First-principles data

fluorite-type SiO2; non-SCC DFTB (tight binding); total energy with respect to the Pna21 structure: 1594 meV atom⁻¹
chalcopyrite MgSiN2 (space group I-42d, tetragonal); PET-OMat-S+D3(BJ) (machine-learned potential); total energy with respect to the Pna21 structure: 27.75 meV atom⁻¹
ZnSiN2 (space group P3m1, trigonal); PBE+D3 (remark: doubtful: it includes the strain energy of another functional's geometry); total energy with respect to the Pna21 structure: 334.7 meV atom⁻¹